Calculated properties

| Compound | Symmetry | Functional | Result |
|---|---|---|---|
| HfZrIn | No. 107 | r2SCAN | unscreened Drude plasma energy 3.77 eV; lowest of the three principal unscreened plasma energies 1.61 eV; energy of the lowest plasmon mode 14.83 eV; opaque-surface solar absorptance α_sol 45 %; visible light transmission (VLT) through a 10 nm film 20 %; hyperbolic window width 0.09 eV |
| V8Mo4Cr | No. 12 | r2SCAN | volume per atom 13.8 Å³/atom |
| Mg3Ni2Ga2 | Pbcm | r2SCAN | plasma frequency 3.25 eV; root-mean-square Fermi velocity 4.33 ×10⁵ m/s; bulk resistivity × electron mean free path 22.0 ×10⁻¹⁶ Ω m²; lowest plasma frequency ω_p 2.56 eV; Drude plasma energy (maximum over directions) 3.83 eV; electrical resistivity times electron mean free path (ρ·λ) for transport along the best axis 17.0 ×10⁻¹⁶ Ω m² |
| NbAlB4 | P6/mmm | r2SCAN | niobium 4d occupation number per atom 4.0; normalized first moment of the occupied Nb 4d projected density of states about E_F -3.93 eV; aluminum 3p occupation number per atom 1.4; normalized first moment of the occupied Al 3p projected density of states about E_F -8.78 eV; boron 2p occupation number per atom 2.6; normalized first moment of the occupied B 2p projected density of states about E_F -5.89 eV |